| crystal | space group | system | theory | remark | result |
|---|---|---|---|---|---|
| Zr2CoNi3Ge3 | Amm2, No. 38 | (001)-plane biaxial strain: +1% | GGA-PBEsol | - | DOS within ~0.2 eV of E_F 0.696 states/eV per atom; strain energy 3.029 meV per atom; average in-plane normal stress (+ tensile, − compressive) 3.379 GPa |
| CrB | Cmcm | +1.5% shear strain between [001] and [010] | LDA | - | DOS within ~0.2 eV of E_F 0.645 states/eV per atom; average Fermi velocity 3.505 10⁵ m/s; strain energy 1.390 meV per atom; shear stress 3.721 GPa |
| NpRh2Ge2 | I4/mmm | - | BEEF-vdW | doubtful: the cell isn't fully relaxed | enthalpy of formation -0.59 eV/atom |
| Mg2SnZnO4 | P2/m, No. 10 | - | GGA-PBEsol | doubtful | effective mass of electrons 0.65 m_e |
| URh2Ga2 | Fmmm, No. 69 | - | LDA | - | magnetization M 0.00 μB/atom |
| SrCa3Ir2Ag2N2 | Pmma, No. 51 | - | WC | doubtful: it includes the strain energy of another functional's geometry | energy relative to the Fmmm ordering -5.337 meV per atom |
| C5H5Cl3Ti | P2_1/m, No. 11 | at 2 GPa | r²SCAN+D3(BJ) | doubtful | effective mass of electrons 3.51 m_e |
| Ti8Fe6IrPt | I4/mmm, No. 139 | - | r²SCAN+rVV10 | - | volume per atom 13.2 Å³/atom |
| GaAl4N2As3 | I-4m2 | - | PBEsol+D3(BJ) | - | volume per atom 17.0 Å³/atom |
| Ba2IrZnSe6 | Fm-3m | - | r²SCAN | - | DOS within ~0.2 eV of E_F 1.410 states/eV per atom; elastic modulus C11 77.66 GPa; elastic modulus C12 50.71 GPa; elastic modulus C44 -3.12 GPa |
| Fe5PtPdNi3 | Amm2, No. 38 | - | PET-OMat-S (machine-learned potential) | without LO-TO splitting | ω_max(Γ) 261 1/cm |
| Mg3RuPd2InPb2 | Amm2, No. 38 | - | HISS | - | calculated band gap E_g 0.00 eV |